First-principles data

r2SCAN gives a Li_Au center in ZnCu2AuY4 (#166) (1/4 substitution) a lattice constant a of 4.983 Å, a c-axis length of 24.45 Å, a mean distance between the dopant and its 8 nearest neighbours of 3.092 Å and a ΔV/V (per-atom volumes) of 0.239 %.
rev-vdW-DF2 gives a 2D sheet of Mn2CdBr6 (#12) (1-layer-thick film) a net magnetic moment μ of 1.11 μ_B/atom.
HSE06 gives a Zr_Pd center in kotulskite (palladium monotelluride) (1/16 substitution) a density of states N(E) averaged over approximately E_F ± 0.4 eV of 0.452 states/eV per atom.
r2SCAN predicts that a V_Mg^{×} center (site 1 of 2) in Mg2Ba2Sb3 (#2) (28-atom host supercell) has a mean radial displacement of the defect's first coordination shell (positive outward) of 0.129 Å and a largest host-atom relaxation distance of 0.216 Å.
SOGGA11 predicts that Pd3PtLa4 (#25) has a density of states N(E) averaged over approximately E_F ± 0.4 eV of 0.773 states/eV per atom.
HSE06 gives a V_W^{×} center in WNb2Si6 (#21) (36-atom host supercell) a density of states N(E) averaged over approximately E_F ± 0.4 eV of 0.253 states/eV per atom.
PBEsol gives the (11-20) surface of Cd3Hg2SeTe4 (R3m) (6.8 Å film) an E_vac − E_CBM of 4.00 eV.
PBEsol gives the Sn5In2(100) surface (#71) (thickness t = 8.4 Å) an E_vac − E_F of 4.06 eV.
HSE06 predicts that a Ru_In center in h-yttrium indium oxide (1/6 substitution) (remark: doubtful: differences from other cells or methods may come from unequal k-meshes, smearings or other settings) has a largest atomic spin magnetic moment of 2.009 μ_B.
HSE06 gives a P_Se center in La2Se3 (lanthanum sesquiselenide) (#167) (16.7% P doping) a lattice constant a of 7.628 Å, a c-axis length of 19.96 Å, a mean distance between the dopant and its 4 nearest neighbours of 3.008 Å and a ΔV/V (per-atom volumes) of -0.211 %.
GFN1-xTB (tight binding) gives NbW2MoS8 (Pmm2) a density of states N(E) averaged over approximately E_F ± 0.4 eV of 0.391 states/eV per atom.
HSE06 predicts that a Rh_Zr center in AlB2-type zirconium diboride (#191) (1/8 substitution) has a substitutional energy of 4.50 eV.
HISS gives a 2D sheet of Mo2W3S5Se5 (#8) (1-layer-thick film) a calculated electronic band gap of 2.11 eV.
HSE06 predicts that the Bi2PdLa(100) surface (#129) (thickness t = 9.3 Å) has an E_vac − E_F of 3.77 eV.
r2SCAN gives the (101) surface of Ru4FeIr4 (I4/mmm) (13.6 Å film) (remark: doubtful) a surface energy σ of 3.20 J/m2.
SevenNet-0 (machine-learned potential) predicts that Pd2Pt5Mg (#139) has a mean atomic volume of 15.7 A^3/atom.
PBEsol gives the GaFe2Ti(110) surface (#225) (thickness t = 6.1 Å) (remark: doubtful) an E_vac − E_F of 4.69 eV.
LDA gives a neutral Sc-on-Ga antisite in ScGaAlN3 (P63mc) (36-atom cell, from the pure elements) (remark: doubtful: it includes the strain energy of another functional's geometry) a formation enthalpy of -2.65 eV.
BLYP gives a neutral Al-on-Si antisite in AlSi2O6 (C222) (36-atom cell) a density of states N(E) averaged over approximately E_F ± 0.4 eV of 0.644 states/eV per atom.
PBEsol gives the Al3AgY4(110) surface (#123) (thickness t = 7.5 Å) a surface energy σ of 1.25 J/m2.
r2SCAN predicts that the RhMg2Ca(010) surface (#62) (thickness t = 3.9 Å) has a surface energy σ of 0.82 J/m2.
PBEsol gives S substituting for N in P4N3Cl11 (R3) (1 in 6) a total magnetic moment per cell of 1 μ_B and a largest atomic spin magnetic moment of 0.203 μ_B.
HSE06 predicts that the MnSc2MgO6(11-20) surface (#148) (thickness t = 5.3 Å) has a calculated electronic band gap of 2.86 eV.
r2SCAN+rVV10 gives a Pb_In center in Al2GaInO6 (#160) (1/4 substitution) (remark: doubtful: the moment doesn't fit the electron count, so bands are partly filled on this k-mesh) a total magnetic moment per cell of 0.874 μ_B and a largest atomic spin magnetic moment of 0.173 μ_B.